Calculated properties

DFT-r2SCAN predicts that a N atom occupying an As lattice site in cubic BAs (space group F-43m) (neutral charge state) has an on-site force constant of N (in any direction) of 16.0 eV/Å².